Simulation summary

Within r²SCAN+D4, titanium niobium telluride (TiNbTe₄) (P2₁/m, no. 11) is found to have a volume of 27.3 Å³ per atom.